Computed values

formula  space group  functional  ρ [g/cm3]  energy relative to competing phases [meV/atom]  E_coh per atom [eV per atom]  DOS at EF [per eV per atom]
CoRuAlSi  No. 216  r²SCAN  7.58  47  5.41  0.25